DFT results

compound & system & theory & remark & ⁸⁹Y isotropic hyperfine coupling constant [MHz] & anisotropic ⁸⁹Y hyperfine parameter b (A∥ = a + 2b) [MHz] \\
\hline
bixbyite Y$_{2}$O$_{3}$ & F-Hf pair ($\mathrm{F_{O}}$–$\mathrm{Hf_{Y}}$), charge -1, spin 1/2, on the Y site with 6 O at a mean 2.28 Å, about C1 symmetry, nucleus: Y with 6 O at 2.24 to 2.38 Å, 3.71 Å from the atom with the most spin & PBEsol on HSE06 geometries & hardly checked against measurements for such a metal; the orbital term is left out, and may be large; the isotropic part lacks core polarization & -22.1 & -2.73 \\